{"compound": "NbI2* + H* → NbI* + HI* on Si-terminated NbSi2(10-12)", "method": "rev-vdW-DF2", "remark": "the surface itself rearranges; a lower path, on which other bonds change too, may exist", "TS Nb···I distance (bond cleavage) [angstrom]": 4.35, "iodine-hydrogen distance in the activated complex (bond being formed) [angstrom]": 1.66, "magnitude of the imaginary vibrational wavenumber at the saddle point, slab kept rigid [cm⁻¹]": 21, "net atomic Bader charges summed over the adsorbate in the transition state [e]": 0.23, "change in forward activation energy on including zero-point energy [eV]": -0.05}